Relaxed structures from a DFT study of one Cs atom on free-standing monolayer 1H-MoTe2 with two Te vacancies, one in each face and as close as they can be

They can include metastable forms and reference structures, such as a clean host or a free molecule. Learned potentials proposed many of the starting structures, and made any amorphous part.

A slab (CsMo21Te40, net moment 1 μB), relaxed in r2SCAN+rVV10:
62
Lattice="15.928 3.0653 0 -10.6187 12.2614 0 0 0 18" pbc="T T F"
Te -1.669 2.894 6.207
Te 1.725 2.963 6.188
Te 5.314 3.061 6.176
Te 8.911 3.071 6.195
Te 12.594 3.07 6.211
Te -3.528 6.088 6.195
Te 0.002 6.115 6.171
Te 3.534 6.101 6.189
Te 7.094 6.132 6.186
Te 10.654 6.122 6.178
Te -5.348 9.207 6.173
Te -1.782 9.197 6.187
Te 1.783 9.212 6.189
Te 5.301 9.204 6.173
Te 8.819 9.232 6.194
Te -7.27 12.299 6.224
Te -3.586 12.272 6.191
Te 0.002 12.271 6.171
Te 3.588 12.35 6.181
Te 6.934 12.411 6.229
Mo 1.38 0.938 7.97
Mo 5.242 1.048 7.975
Mo 14.604 3.835 7.975
Mo 3.537 4.039 7.975
Mo 0.018 4.07 7.973
Mo 7.098 4.082 7.976
Mo 10.714 4.099 7.976
Mo -1.758 7.137 7.973
Mo 1.763 7.144 7.974
Mo 12.431 7.076 7.976
Mo -5.313 7.163 7.973
Mo 5.308 7.153 7.976
Mo 8.869 7.159 7.976
Mo -7.12 10.237 7.97
Mo -3.575 10.217 7.972
Mo 0 10.234 7.973
Mo 3.568 10.248 7.975
Mo 7.016 10.262 7.975
Mo -1.769 13.275 7.974
Mo 1.784 13.275 7.973
Mo 5.161 13.664 7.97
Te -1.67 2.902 9.734
Te 12.587 3.066 9.73
Te -7.266 12.295 9.713
Te 6.94 12.409 9.707
Te 1.723 2.967 9.752
Te 5.318 3.063 9.773
Te 8.909 3.069 9.753
Te -3.528 6.093 9.751
Te 0 6.118 9.773
Te 3.533 6.103 9.759
Te 7.094 6.132 9.764
Te 10.65 6.124 9.772
Te -5.347 9.207 9.769
Te -1.783 9.197 9.756
Te 1.78 9.211 9.757
Te 5.301 9.2 9.776
Te 8.822 9.233 9.754
Te -3.584 12.27 9.755
Te -0.001 12.268 9.773
Te 3.585 12.349 9.759
Cs -10.608 12.254 11.829

A slab (CsMo21Te40, net moment 1 μB), relaxed in r2SCAN+rVV10:
62
Lattice="15.928 3.0653 0 -10.6187 12.2614 0 0 0 18" pbc="T T F"
Te 1.696 2.867 6.211
Te -1.691 2.962 6.182
Te 5.31 3.022 6.179
Te 8.921 3.055 6.195
Te 12.616 3.099 6.229
Te -3.506 6.094 6.19
Te 0.033 6.107 6.172
Te 3.54 6.056 6.195
Te 7.099 6.099 6.186
Te 10.656 6.116 6.174
Te -5.297 9.185 6.172
Te -1.736 9.189 6.187
Te 1.829 9.213 6.191
Te 5.329 9.176 6.176
Te 8.853 9.198 6.19
Te -7.251 12.242 6.207
Te -3.556 12.256 6.195
Te 0.055 12.273 6.173
Te 7.039 12.335 6.188
Te 3.693 12.391 6.223
Mo 1.354 0.744 7.975
Mo 3.527 3.981 7.976
Mo 7.101 4.049 7.976
Mo 14.588 4.007 7.97
Mo 0.012 4.061 7.974
Mo 10.715 4.102 7.976
Mo -5.287 7.145 7.975
Mo -1.729 7.127 7.973
Mo 1.788 7.138 7.974
Mo 5.321 7.121 7.976
Mo 8.876 7.135 7.976
Mo 12.426 7.095 7.976
Mo -7.077 10.193 7.973
Mo -3.532 10.198 7.973
Mo 0.044 10.232 7.972
Mo 3.622 10.245 7.974
Mo 7.065 10.227 7.975
Mo -5.37 13.267 7.976
Mo -1.733 13.263 7.974
Mo 1.833 13.293 7.971
Mo 5.456 13.645 7.969
Te 1.697 2.875 9.73
Te 12.612 3.095 9.708
Te -7.245 12.239 9.734
Te 3.689 12.389 9.712
Te -1.69 2.965 9.759
Te 5.314 3.024 9.772
Te 8.921 3.053 9.754
Te -3.506 6.098 9.758
Te 0.033 6.11 9.774
Te 3.539 6.059 9.753
Te 7.099 6.1 9.764
Te 10.653 6.118 9.776
Te -5.294 9.185 9.774
Te -1.735 9.189 9.756
Te 1.826 9.213 9.755
Te 5.329 9.173 9.773
Te 8.854 9.198 9.759
Te -3.552 12.253 9.752
Te 0.055 12.271 9.769
Te 7.043 12.334 9.752
Cs 5.321 15.303 11.828

A slab (CsMo21Te40, net moment 3 μB), relaxed in r2SCAN+rVV10:
62
Lattice="15.928 3.0653 0 -10.6187 12.2614 0 0 0 18" pbc="T T F"
Te 8.648 2.966 7.104
Te -3.464 6.22 7.093
Te 3.552 6.352 7.104
Te 9.029 9.059 7.101
Te 1.68 9.244 7.089
Te -3.517 12.16 7.092
Te -0.136 12.219 7.143
Te 12.29 2.924 7.194
Te -1.679 3.132 7.206
Te 1.702 3.221 7.18
Te 7.077 6.119 7.228
Te 0.027 6.284 7.169
Te -5.207 9.106 7.168
Te -1.762 9.212 7.181
Te -7.101 12.13 7.217
Te 7.244 12.192 7.152
Te 3.464 12.34 7.197
Te 5.144 3.009 7.31
Te 10.74 6.015 7.308
Te 5.342 9.348 7.317
Mo 3.161 1.883 9
Cs 15.911 3.08 9.004
Mo 10.33 3.769 9
Mo 7.039 4.045 9
Mo 0.006 4.349 9
Mo -3.391 4.402 9
Mo 3.402 4.495 9
Mo 12.71 4.875 9
Mo -5.223 7.066 9
Mo 8.891 7.131 9
Mo -1.777 7.224 9
Mo 5.299 7.189 9
Mo 1.813 7.312 9
Mo -6.895 10.048 9.001
Mo 7.498 10.119 9
Mo -3.498 10.201 9
Mo -0.025 10.221 9
Mo 3.209 10.23 9
Mo 5.369 11.663 9.001
Mo -5.134 12.988 9
Mo 1.53 13.124 9
Mo -1.892 13.239 9
Te 5.144 3.009 10.69
Te 10.74 6.015 10.691
Te 5.342 9.348 10.683
Te 12.289 2.924 10.806
Te -1.679 3.133 10.794
Te 1.702 3.222 10.82
Te 7.077 6.119 10.771
Te 0.027 6.284 10.831
Te -5.207 9.106 10.833
Te -1.762 9.212 10.819
Te -7.101 12.13 10.785
Te 7.245 12.191 10.849
Te 3.463 12.34 10.804
Te 8.649 2.966 10.896
Te -3.464 6.22 10.907
Te 3.552 6.352 10.896
Te 9.029 9.058 10.899
Te 1.68 9.244 10.911
Te -3.516 12.16 10.908
Te -0.136 12.219 10.857

A slab (CsMo21Te40, net moment 1 μB), relaxed in r2SCAN+rVV10:
62
Lattice="15.928 3.0653 0 -10.6187 12.2614 0 0 0 18" pbc="T T F"
Te 8.67 2.993 6.217
Te 12.251 2.995 6.242
Te -3.488 6.242 6.221
Te 5.214 3.012 6.321
Te -1.705 3.132 6.299
Te 3.515 6.067 6.337
Te 7.077 6.115 6.325
Te 0.049 6.201 6.286
Te -5.24 9.157 6.304
Te -1.7 9.224 6.312
Te 5.339 9.22 6.32
Te 8.892 9.162 6.32
Te 1.875 9.283 6.325
Te -7.073 12.139 6.253
Te -3.562 12.221 6.301
Te -0.008 12.28 6.325
Te 7.173 12.28 6.264
Te 1.623 2.721 6.412
Te 10.737 6.054 6.424
Te 3.761 12.535 6.395
Mo 1.734 0.378 8.112
Mo 10.348 3.808 8.115
Mo 3.456 3.974 8.107
Mo 7.021 4.049 8.11
Mo 0.019 4.213 8.111
Mo -3.402 4.389 8.116
Mo 12.755 4.851 8.119
Mo -5.244 7.126 8.112
Mo 5.305 7.144 8.107
Mo 8.873 7.123 8.112
Mo -1.744 7.185 8.11
Mo 1.792 7.205 8.106
Mo -6.982 10.148 8.116
Mo -3.497 10.197 8.11
Mo 7.128 10.205 8.111
Mo 0.058 10.254 8.106
Mo 3.652 10.337 8.107
Mo -5.32 13.226 8.112
Mo -1.836 13.285 8.111
Mo 1.767 13.318 8.107
Mo 5.825 13.623 8.114
Te 1.634 2.738 9.795
Te 10.728 6.058 9.804
Te 3.752 12.518 9.814
Te 5.217 3.018 9.896
Te -1.708 3.153 9.935
Te 3.515 6.069 9.874
Te 7.074 6.115 9.892
Te 0.053 6.208 9.931
Te -5.234 9.156 9.92
Te -1.696 9.226 9.904
Te 5.336 9.212 9.895
Te 8.892 9.161 9.901
Te 1.873 9.28 9.885
Te -3.559 12.22 9.92
Te -0.009 12.274 9.891
Te 8.661 2.991 10.004
Te 12.235 2.985 9.986
Te -3.488 6.252 10.003
Te -7.065 12.14 9.968
Te 7.176 12.273 9.958
Cs 15.828 3.125 11.783

A slab (CsMo21Te40, net moment 1 μB), relaxed in r2SCAN+rVV10:
62
Lattice="15.928 3.0653 0 -10.6187 12.2614 0 0 0 18" pbc="T T F"
Te 8.673 2.983 7.129
Te -3.49 6.275 7.122
Te -7.028 12.103 7.068
Te 7.282 12.196 7.071
Te 5.199 2.998 7.217
Te 3.52 6.09 7.226
Te 7.072 6.095 7.226
Te 0.051 6.198 7.2
Te 8.907 9.137 7.216
Te -5.205 9.158 7.188
Te -1.683 9.217 7.209
Te 5.35 9.223 7.216
Te 1.864 9.284 7.231
Te -3.555 12.223 7.227
Te -0.022 12.262 7.204
Te 1.652 2.77 7.343
Te 12.248 2.997 7.288
Te -1.75 3.204 7.296
Te 10.708 6.071 7.336
Te 3.769 12.527 7.343
Mo 1.956 0.441 8.996
Mo 3.48 4.014 9.013
Mo 7.001 4.015 9.008
Mo -5.253 7.149 9.007
Mo 5.311 7.145 9
Mo 8.859 7.116 9.022
Mo -1.743 7.198 9.025
Mo 1.799 7.209 9.012
Mo -6.955 10.154 8.999
Mo -3.476 10.177 9.007
Mo 7.173 10.218 9.002
Mo 0.041 10.255 9.02
Mo 3.651 10.305 9.009
Mo -5.389 13.182 9.005
Mo -1.82 13.28 9.027
Mo 5.961 13.324 8.994
Mo 10.277 3.865 9.055
Mo 0.035 4.253 9.066
Mo -3.485 4.476 9.054
Mo 12.647 4.961 9.117
Mo 1.673 13.199 9.072
Cs 15.171 3.459 9.556
Te 1.709 2.787 10.722
Te 3.79 12.442 10.726
Te 5.204 2.994 10.793
Te 3.532 6.098 10.785
Te 7.053 6.096 10.789
Te 10.667 6.095 10.777
Te -5.215 9.168 10.818
Te -1.696 9.227 10.823
Te 5.359 9.212 10.784
Te 8.896 9.155 10.801
Te 1.873 9.281 10.793
Te -3.575 12.215 10.798
Te 8.617 2.978 10.926
Te 12.11 2.962 10.928
Te -1.787 3.355 10.915
Te -3.516 6.326 10.932
Te 0.065 6.251 10.865
Te -7.026 12.099 10.927
Te -0.064 12.229 10.876
Te 7.287 12.2 10.922

A slab (CsMo21Te40, net moment 1 μB), relaxed in r2SCAN+rVV10:
62
Lattice="15.928 3.0653 0 -10.6187 12.2614 0 0 0 18" pbc="T T F"
Te 1.647 3.269 6.359
Te -0.041 6.306 6.383
Te 3.491 6.352 6.388
Te -5.239 9.09 6.442
Te 8.939 9.09 6.404
Te 1.623 9.25 6.396
Te -3.526 12.191 6.387
Te -1.716 2.955 6.483
Te 8.729 3.052 6.516
Te -3.52 6.039 6.485
Te 10.559 6.042 6.492
Te 6.983 6.132 6.515
Te -1.827 9.208 6.47
Te -7.154 12.118 6.498
Te 7.165 12.246 6.468
Te -0.098 12.285 6.536
Te 3.399 12.372 6.536
Te 5.094 2.986 6.583
Te 5.279 9.388 6.621
Te 12.426 3.133 6.671
Mo 0.139 1.805 8.168
Mo 3.034 1.874 8.244
Mo -0.074 4.413 8.229
Mo 6.943 4.072 8.29
Mo 10.496 4.053 8.333
Mo 3.326 4.472 8.261
Mo -5.289 7.076 8.284
Mo 8.801 7.13 8.294
Mo 12.325 7.051 8.263
Mo -1.778 7.178 8.268
Mo 5.22 7.212 8.295
Mo 1.719 7.262 8.279
Mo -6.92 10.033 8.29
Mo -3.559 10.21 8.286
Mo -0.084 10.195 8.297
Mo 3.159 10.234 8.312
Mo 7.419 10.157 8.301
Mo 5.311 11.715 8.327
Mo -5.192 12.987 8.278
Mo -1.916 13.25 8.309
Mo 1.594 13.347 8.344
Te -1.747 2.799 9.897
Te 5.068 2.986 9.959
Te 5.286 9.365 9.991
Te -7.164 12.136 10.034
Te 8.687 3.05 10.105
Te 1.586 3.215 10.089
Te -3.503 6.024 10.052
Te 6.983 6.127 10.069
Te 10.577 6.08 10.094
Te -0.057 6.254 10.132
Te -5.23 9.084 10.131
Te -1.838 9.182 10.096
Te -0.136 12.256 10.102
Te 3.374 12.321 10.133
Te 12.208 3.034 10.245
Te 3.471 6.32 10.168
Te 8.958 9.086 10.181
Te 1.603 9.211 10.195
Te -3.551 12.18 10.193
Te 7.206 12.224 10.155
Cs 5.212 15.248 11.641

A slab (CsMo21Te40, net moment 1 μB), relaxed in r2SCAN+rVV10:
62
Lattice="15.928 3.0653 0 -10.6187 12.2614 0 0 0 18" pbc="T T F"
Cs 5.215 15.251 6.362
Te 12.208 3.034 7.752
Te 3.471 6.32 7.828
Te 8.958 9.086 7.816
Te 1.603 9.21 7.802
Te -3.552 12.18 7.804
Te 7.206 12.224 7.842
Te 8.686 3.049 7.891
Te 1.586 3.215 7.908
Te -3.503 6.025 7.944
Te 6.983 6.127 7.928
Te 10.577 6.08 7.904
Te -0.057 6.254 7.865
Te -5.23 9.084 7.866
Te -1.838 9.181 7.901
Te -0.137 12.256 7.895
Te 3.374 12.32 7.863
Te 5.068 2.986 8.038
Te 5.286 9.364 8.006
Te -7.163 12.136 7.963
Te -1.747 2.8 8.101
Mo 6.944 4.071 9.707
Mo 10.495 4.051 9.664
Mo 3.326 4.472 9.736
Mo -5.288 7.075 9.713
Mo 8.801 7.13 9.703
Mo 12.327 7.054 9.735
Mo -1.778 7.178 9.729
Mo 5.22 7.212 9.702
Mo 1.719 7.261 9.718
Mo -6.921 10.034 9.707
Mo -3.559 10.21 9.711
Mo -0.084 10.195 9.7
Mo 3.159 10.234 9.685
Mo 7.419 10.157 9.695
Mo 5.311 11.715 9.67
Mo -5.192 12.987 9.719
Mo -1.916 13.25 9.688
Mo 1.594 13.346 9.653
Mo 0.139 1.806 9.83
Mo 3.034 1.874 9.754
Mo -0.074 4.413 9.769
Te 12.427 3.133 11.324
Te 5.094 2.986 11.414
Te 5.279 9.388 11.375
Te -1.716 2.956 11.515
Te 8.729 3.052 11.482
Te -3.52 6.04 11.513
Te 10.559 6.041 11.504
Te 6.983 6.132 11.481
Te -1.827 9.208 11.526
Te -7.153 12.118 11.499
Te 7.165 12.246 11.529
Te -0.098 12.285 11.461
Te 3.399 12.372 11.461
Te 1.647 3.27 11.638
Te -0.041 6.306 11.614
Te 3.49 6.352 11.609
Te -5.24 9.09 11.555
Te 8.939 9.09 11.593
Te 1.623 9.25 11.601
Te -3.526 12.191 11.61
